{"formula": "La4TiTeSe2", "sg": "I4/mmm, tetragonal", "xc": "GGA-PBEsol", "mean atomic volume [Å³/atom]": 29}
{"formula": "Y6UO12", "sg": "R-3", "xc": "MACE-MPA-0+D3(BJ) (machine-learned potential)", "mean atomic volume [Å³/atom]": 14}
{"formula": "HfZr5N6", "sg": "P-62m", "case": "on the lattice of HfZr5O6", "xc": "r²SCAN", "bulk modulus [GPa]": 232}
{"formula": "MnNi6Zn", "sg": "P-6m2, hexagonal", "xc": "r²SCAN", "mean atomic volume [Å³/atom]": 11}